Compound	Symmetry	Method	Heat of formation [eV per atom]
C$_{14}$H$_{26}$N$_4$	P$\bar{1}$	r²SCAN+rVV10	-0.1